Calculated properties

With r²SCAN, we obtain for Co3CuAl2 (P3m1, No. 156) a magnetic moment of 0.8 μB per atom.